Calculated properties

- MoBr4 adsorbed on Si-terminated Mo3Si(110) precovered with 14.8 H per nm², 1.35 nm² cell: optB88-vdW//rev-vdW-DF2 (remark: the same calculation in rev-vdW-DF2 missed its lab check on clean surfaces; the layer rearranges into a higher form than its reference, and a lower one may exist; an adsorbed state may be short-lived) adsorption energy (negative if bound) -2.86 eV
- CH₃CH₂OH on the Ir(111) surface at a hexafluoroacetylacetonate precoverage of 1.9 nm⁻², 1.61 nm² cell, hfac: hexafluoroacetylacetonate: rev-vdW-DF2 (remark: this method missed its lab check on clean surfaces) adsorption energy (negative if bound) -1.10 eV
- H₂ on Ge(100)-(2×1) where every dimer carries one OH on one atom and one H on the other, the OH always on the same side of the row, undissociated, 0.78 molecules/nm²: r2SCAN+rVV10 (remark: not checked against measurements) adsorption energy (negative if bound) -0.09 eV
- TiBr₄ adsorbed on an aluminum-terminated Al₃Ti(110) slab precovered with 7.1 bromine atoms per nm², slab cell with a surface area of 1.4 nm²: RPBE//rev-vdW-DF2 (remark: the same calculation in rev-vdW-DF2 missed its lab check on clean surfaces; the surface itself rearranges; the layer has a lower arrangement that the search missed; may include a further rebuilding of the surface) adsorption energy (negative if bound) 0.26 eV